DFT results

| Compound | Space group | System | Functional | Result |
|---|---|---|---|---|
| palladium nickel germanide PdNiGe2 | Pmn21, orthorhombic | (100) surface plane, t_film = 7.0 Å | PBEsol | vacuum work function 4.62 eV |
| SnCdGe2O7 | C2, monoclinic | - | MACE-MPA-0 (machine-learned potential) | incompressibility 123 GPa |
| tungsten molybdenum selenide WMoSe4 | P-3m1, trigonal | neutral Se-on-W antisite defect, calculated in a cell of 36 atoms | PBE+D3(BJ) | average displacement of first-nearest-neighbor atoms away from the defect site 0.127 Å; largest displacement of a host atom 0.179 Å |
| Sb2Se2Te | R-3m, rhombohedral | freestanding sheet, 2L | r²SCAN+D4 | electron affinity 4.64 eV |